Calculated properties

A surface Pt atom (bonded to 9 Pt, and to C of the adsorbate; 0.2 Å above the adsorbate-free surface's top heavy atom; one of 3 alike) beside the adsorbed product of the step Ru(dmbd)(CO)3 → C9H9O3Ru* + H* (Ru(dmbd)(CO)3 dissociates at a C-H bond of one of the diene's methyls; dmbd = 2,3-dimethylbutadiene) on pristine platinum (111) substrate (adsorption density 0.94 nm⁻²) was studied in r2SCAN+rVV10 (remark: the program warned about the relaxation's electronic state; the product may have lower forms), where its min. Pt-Pt bond distance equals 2.75 angstrom, its maximum Pt–Pt bond length equals 2.95 angstrom and its surface–adsorbate Pt–C bond length equals 1.97 angstrom.